{"compound": "clean Ru(0001)", "system": "reaction Ru(tmm)(CO)3 → Ru(tmm)(CO)2* + CO* (Ru(tmm)(CO)3 = tricarbonyl(trimethylenemethane)ruthenium) at a full inhibitor layer of pinacolborane (bound by HBpin → BC6H12O2* + ½ H2; 2.5 per nm²), 1.57 nm² surface unit cell", "method": "r2SCAN+rVV10", "remark": "not checked against measurements; the inhibitors move aside, over an unknown barrier; the top may be a constrained point on the way into the layer", "transition-state energy (relative to the separated reactants) [eV]": 2.42, "shift of the transition-state energy by the inhibitor (inhibited less uninhibited surface, each at its best site) [eV]": 6.36}
{"compound": "a-HfO2/O-Ru(C6H6)(chd·H)* with 6.7 OH nm⁻², formed via O-H* + Ru(C6H6)(chd) → O-Ru(C6H6)(chd·H)*", "system": "reaction Ru(C6H6)(chd·H)* + H2 → RuH(C6H6)(chd·H)* + H* (with that H on an atom that held the fragment), surface cell area 1.19 nm², p = 10 Pa", "method": "transition-state theory on r2SCAN+rVV10", "remark": "not checked against measurements; a barrierless path may exist; a lower path may exist; one patch of a glass that a learned potential made; the product can fall back, so it assumes a further step that takes 1 s; with estimated vibrations", "log10 of the net rate per site in s⁻¹, ignoring competing reactions (150 °C)": -17.7, "log10 of the net rate per site in s⁻¹, ignoring competing reactions (250 °C)": -15.2, "log10 of the net rate per site in s⁻¹, ignoring competing reactions (350 °C)": -14.4, "log10 of the net rate per site in s⁻¹, ignoring competing reactions (450 °C)": -13.9}